According to r²SCAN+rVV10, the band of the umbrella of CH3 bonded to Si (3 modes per cell) at the reacting site before the step O-SiMe3* + AlMe3 → O-AlMe2* + SiMe4 (earlier: SiMe3(NMe2) binds at O-H and loses NMe2 as HNMe2) on hydroxylated α-Al$_{2}$O$_{3}$(0001) slab bearing 15.3 bridging OH per square nanometer of surface (cell area 1.4 nm²) (remark: such values missed their lab check in r2SCAN+rVV10) has a minimum harmonic wavenumber among the band's modes of 1237 cm⁻¹, an upper end of the band's harmonic frequency range of 1257 cm⁻¹, a harmonic frequency (E ⊥ surface) of 1255 cm⁻¹ and a harmonic frequency for in-plane polarization of 1242 cm⁻¹. At the r²SCAN+rVV10 level, the band of the bend of CH bonded to two C and Ru (the 5th highest in wavenumber of 6 such; 2 modes per cell) at the reacting site after the step RuCp2 → Ru(C5H5)* + C5H5* on pristine Mo(110) (cell area 1.1 nm²) (remark: such values missed their lab check in r2SCAN+rVV10; the product may have lower forms) shows a minimum harmonic wavenumber among the band's modes of 879 cm⁻¹ and an upper end of the band's harmonic frequency range of 885 cm⁻¹. According to r²SCAN+rVV10, the band of the bend of CH bonded to two C and Ru (mixed with the rock of CH2 bonded to two C; the 4th highest in wavenumber of 5 such; 8 modes per cell) at the reacting site after the step Ru(EtCp)2 → C14H17Ru* + H* (Ru(EtCp)2 dissociates at a C-H bond of an ethyl's CH3) on pristine Ir(111) (cell area 1.0 nm²) (remark: such values missed their lab check in r2SCAN+rVV10; the product may have lower forms) has a minimum harmonic wavenumber among the band's modes of 833 cm⁻¹ and an upper end of the band's harmonic frequency range of 927 cm⁻¹. According to r²SCAN+rVV10, the band of the bend of OH bonded to Hf and Si (mixed with the Si-O stretch of OH bonded to Si; bend of OH bonded to Si; the higher in wavenumber of 2 such; 2 modes per cell) at the reacting site before the step Hf-O-H* + ZnEt2 → Hf-O-ZnEt* + C2H6 (earlier: HfCl4 binds at O-H and loses Cl as HCl, then H2O replaces the grafted group's Cl with OH, releasing HCl (three times)) on α-cristobalite SiO2(101) with 4.9 single silanols per nm² (1.6 nm² cell) (remark: such values missed their lab check in r2SCAN+rVV10) has a minimum harmonic wavenumber among the band's modes of 996 cm⁻¹, an upper end of the band's harmonic frequency range of 1015 cm⁻¹, a harmonic frequency (E ⊥ surface) of 996 cm⁻¹ and a harmonic frequency for in-plane polarization of 1005 cm⁻¹. At the r²SCAN+rVV10 level, the band of the C-H stretch of CH bonded to two C and Ru (10 modes per cell) at the reacting site after the step RuCp2 → Ru(C5H5)* + C5H5* on Ru(0001), with a quarter layer of O in hcp hollows (2×2) (1.0 nm² cell) (remark: such values missed their lab check in r2SCAN+rVV10; the product may have lower forms) shows a minimum harmonic wavenumber among the band's modes of 3153 cm⁻¹ and an upper end of the band's harmonic frequency range of 3246 cm⁻¹. At the r²SCAN+rVV10 level, the band of the bend of OH bonded to two Zr (the highest in wavenumber of 4 such; 3 modes per cell) at the reacting site before the step O-H* + SiMe3(NMe2) → O-SiMe3* + HNMe2 on OH-terminated monoclinic ZrO$_{2}$(001) (7.5 bridging OH nm⁻²) (cell area 1.1 nm²) (remark: such values missed their lab check in r2SCAN+rVV10) shows a minimum harmonic wavenumber among the band's modes of 1032 cm⁻¹ and an upper end of the band's harmonic frequency range of 1036 cm⁻¹. At the r²SCAN+rVV10 level, the band of the Si-N stretch of NH2 bonded to Si (4 modes per cell) at the reacting site before the step N-H* + HfCl4 → N-HfCl3* + HCl on silicon (100)-(2×1) surface with one NH$_{2}$ group and one hydrogen atom per dimer and the groups lined up on one side of the row (cell area 1.2 nm²) shows a minimum harmonic wavenumber among the band's modes of 795 cm⁻¹ and an upper end of the band's harmonic frequency range of 817 cm⁻¹. According to r²SCAN+rVV10, the band of the symmetric N-H stretch of hydrogen-bonded NH2 bonded to Si (6 modes per cell) at the reacting site before the step N-H* + HfCl4 → N-HfCl3* + HCl on β-Si$_{3}$N$_{4}$(10$\bar{1}$0) covered with NH$_{2}$ (4.5 nm⁻²) and NH (4.5 nm⁻²) (cell area 1.3 nm²) (remark: such values missed their lab check in r2SCAN+rVV10) has a minimum harmonic wavenumber among the band's modes of 3420 cm⁻¹ and an upper end of the band's harmonic frequency range of 3432 cm⁻¹. At the r²SCAN+rVV10 level, the band of the antisymmetric Pt-O stretch of O bonded to three Pt (2 modes per cell) at the reacting site after the step RuO4 → RuO3* + O* on bare Pt(111) (1.1 nm² cell) (remark: such values missed their lab check in r2SCAN+rVV10; the product may have lower forms) shows a minimum harmonic wavenumber among the band's modes of 402 cm⁻¹ and an upper end of the band's harmonic frequency range of 413 cm⁻¹. According to r²SCAN+rVV10, the band of the skeletal bend at C bonded to Mo and O (mixed with the skeletal bend at Mo bonded to five C and four Cu; the 2nd highest in wavenumber of 3 such; 4 modes per cell) at the reacting site after the step Mo(CO)6 → Mo(CO)5* + CO* on pristine Cu(111) (cell area 0.9 nm²) (remark: such values missed their lab check in r2SCAN+rVV10; the product may have lower forms) has a minimum harmonic wavenumber among the band's modes of 475 cm⁻¹ and an upper end of the band's harmonic frequency range of 503 cm⁻¹. According to r²SCAN+rVV10, the band of the bend of NH bonded to three Hf (mixed with the twist of NH2 bonded to two Hf; bend of OH bonded to three Hf; the lower in wavenumber of 2 such; 2 modes per cell) at the reacting site after the step N-H* + HfCl4 → N-HfCl3* + HCl on aminated monoclinic HfO$_{2}$(001) covered with bridging NH$_{2}$ (3.8 per nm²) and bridging OH (3.8 per nm²) (cell area 1.1 nm²) (remark: such values missed their lab check in r2SCAN+rVV10; the product may have lower forms) has a minimum harmonic wavenumber among the band's modes of 709 cm⁻¹ and an upper end of the band's harmonic frequency range of 715 cm⁻¹. At the r²SCAN+rVV10 level, the band of the symmetric C-H stretch of CH3 bonded to Si (3 modes per cell) at the reacting site after the step O-H* + SiMe3(NMe2) → O-SiMe3* + HNMe2 on GaAs(110) surface with each top-layer Ga capped by one OH and each top-layer As by one H (cell area 1.4 nm²) (remark: the product may have lower forms) shows a minimum harmonic wavenumber among the band's modes of 2989 cm⁻¹ and an upper end of the band's harmonic frequency range of 3005 cm⁻¹. At the r²SCAN+rVV10 level, the band of the bend of CH bonded to two C and O (mixed with the umbrella of CH3 bonded to C; 2 modes per cell) at the reacting site after the step O-AlMe(OiPr)* + H2O → O-Al(OH)(OiPr)* + CH4 (earlier: AlMe2(OiPr) monomer binds at O-H and loses Me as CH4) on amorphous InGaZnO$_{4}$ with 6.9 OH/nm² (cell area 1.2 nm²) (remark: such values missed their lab check in r2SCAN+rVV10; one small patch, and a learned potential made the glass; the product may have lower forms) shows a minimum harmonic wavenumber among the band's modes of 1359 cm⁻¹ and an upper end of the band's harmonic frequency range of 1378 cm⁻¹. At the r²SCAN+rVV10 level, the band of the antisymmetric Mo-O stretch of O bonded to In and Mo (2 modes per cell) at the reacting site after the step MoO2Cl2 → MoO2Cl* + Cl* on bare In$_{2}$O$_{3}$(111) in the bixbyite structure (cell area 1.8 nm²) (remark: such values missed their lab check in r2SCAN+rVV10; other bonds also changed, which the equation doesn't show; noisy force constants; the product may have lower forms) shows a minimum harmonic wavenumber among the band's modes of 872 cm⁻¹ and an upper end of the band's harmonic frequency range of 885 cm⁻¹.